{"formula": "ScIn₃S₆", "sg": "P2₁/m, no. 11", "case": "for T = 300 K", "xc": "DFT-r2SCAN", "median group velocity of heat-carrying phonons along the direction of highest thermal conductivity [km s⁻¹]": 1.5, "median lifetime of the phonons responsible for heat conduction along the easiest heat-flow direction [ps]": 2.7}
{"formula": "V₅Se₄", "sg": "C2/m, no. 12", "case": "for T = 600 K", "xc": "DFT-r2SCAN", "median group velocity of heat-carrying phonons along the direction of highest thermal conductivity [km s⁻¹]": 2.2, "median lifetime of the phonons responsible for heat conduction along the easiest heat-flow direction [ps]": 5.4}
{"formula": "SrEr₂O₄", "sg": "Pnma, no. 62", "case": "for T = 300 K", "xc": "DFT-r2SCAN", "median velocity of phonons carrying heat along the worst-conducting direction [km s⁻¹]": 2.0, "median heat-carrier lifetime in the least thermally conductive direction [ps]": 17}
{"formula": "VWSe₂S₂", "sg": "P6̄m2, no. 187", "case": "for T = 300 K", "xc": "r2SCAN+rVV10", "median velocity of phonons carrying heat along the worst-conducting direction [km s⁻¹]": 1.4, "median heat-carrier lifetime in the least thermally conductive direction [ps]": 63}